Crystal; Space group; System; Theory; Remark; Harmonic wavenumber [cm-1]
OH-terminated amorphous SiO₂ (4.1 OH nm⁻²); -; band of the antisymmetric Si-O stretch of O bonded to two Si (one mode per cell) at the reacting site after the step O-H* + SiH2I2 → O-SiH2I* + HI, 1.5 nm² cell; DFT (PBEsol); "such values missed their lab check in r2SCAN+rVV10; one small patch, and a learned potential made the glass; the product may have lower forms"; 1130
monoclinic HfO2; P21/c; Zr on Hf's site next to interstitial H, charge -1, C1 symmetry, local vibrational mode: the highest of 3; RPBE at r²SCAN's lattice; -; 1512